First-principles data

RPBE//PBE0-D3(BJ) gives the gas-phase reaction Al2(CH3CH2CH2CH2)2(CH3)4 → 2 Al(CH3CH2CH2CH2)(CH3)2 (remark: not checked against measurements) a reaction enthalpy for dissociation at 298 K of 35.3 kJ/mol.
r²SCAN-D4//PBE0-D3(BJ) predicts that the gas-phase reaction [GaCl2(OMe)]2 → 2 GaCl2(OMe) (remark: not checked against measurements) has a reaction enthalpy for dissociation at 298 K of 220.1 kJ/mol.
PBE0-D3(BJ) gives the gas-phase reaction [Y(NEt2)3]2 → 2 Y(NEt2)3 (remark: not checked against measurements) a reaction enthalpy for dissociation at 298 K of 215.9 kJ/mol and a reaction entropy change at 298 K, 1 bar of 214 J/(mol K).
CCSD(T)//PBE0-D3(BJ) gives the gas-phase reaction [SrCl2]2 → 2 SrCl2 (remark: not checked against measurements) a reaction enthalpy for dissociation at 298 K of 249.7 kJ/mol.
PBE0-D3(BJ) predicts that the gas-phase reaction [Zn(vinyl)Cl]2 → 2 Zn(vinyl)Cl (remark: not checked against measurements) has a reaction enthalpy for dissociation at 298 K of 75.1 kJ/mol and a reaction entropy change at 298 K, 1 bar of 164 J/(mol K).
optB88-vdW//PBE0-D3(BJ) predicts that the gas-phase reaction Cu3I3 → 3 CuI (remark: not checked against measurements) has a reaction enthalpy for dissociation at 298 K of 496.8 kJ/mol.
ωB97M-V//PBE0-D3(BJ) predicts that the gas-phase reaction [Li(OEt)]2 → 2 Li(OEt) (remark: not checked against measurements) has a reaction enthalpy for dissociation at 298 K of 236.2 kJ/mol, a ΔG_rxn at 298 K and 1 bar of 186 kJ/mol, a ΔG_rxn at 500 K and 1 bar of 149 kJ/mol and a ΔG_rxn at 700 K and 1 bar of 112 kJ/mol.
ωB97M-V//PBE0-D3(BJ) predicts that the gas-phase reaction [MoMe5]2 → 2 MoMe5 (remark: not checked against measurements; spin-contaminated; a ground state's spin is unsure; the dimer is a loose pair) has a reaction enthalpy for dissociation at 298 K of 12.8 kJ/mol, a ΔG_rxn at 298 K and 1 bar of -35 kJ/mol, a ΔG_rxn at 500 K and 1 bar of -72 kJ/mol and a ΔG_rxn at 700 K and 1 bar of -109 kJ/mol.
ωB97M-V//PBE0-D3(BJ) gives the gas-phase reaction [Ir(CO)4]2 → 2 Ir(CO)4 (remark: not checked against measurements; the dimer is a loose pair) a reaction enthalpy for dissociation at 298 K of 188.3 kJ/mol, a ΔG_rxn at 298 K and 1 bar of 130 kJ/mol, a ΔG_rxn at 500 K and 1 bar of 88 kJ/mol and a ΔG_rxn at 700 K and 1 bar of 45 kJ/mol.
r²SCAN-D4//PBE0-D3(BJ) gives the gas-phase reaction [Ba(OEt)2]2 → 2 Ba(OEt)2 (remark: not checked against measurements) a reaction enthalpy for dissociation at 298 K of 200.9 kJ/mol.
ωB97M-V//PBE0-D3(BJ) predicts that the gas-phase reaction [Nb(NH2)5]2 → 2 Nb(NH2)5 (remark: not checked against measurements) has a reaction enthalpy for dissociation at 298 K of 121.2 kJ/mol, a ΔG_rxn at 298 K and 1 bar of 51 kJ/mol, a ΔG_rxn at 500 K and 1 bar of 3 kJ/mol and a ΔG_rxn at 700 K and 1 bar of -45 kJ/mol.
ωB97M-V//PBE0-D3(BJ) gives the gas-phase reaction [AlCl2(OEt)]2 → 2 AlCl2(OEt) (remark: not checked against measurements) a reaction enthalpy for dissociation at 298 K of 298.4 kJ/mol, a ΔG_rxn at 298 K and 1 bar of 231 kJ/mol, a ΔG_rxn at 500 K and 1 bar of 183 kJ/mol and a ΔG_rxn at 700 K and 1 bar of 136 kJ/mol.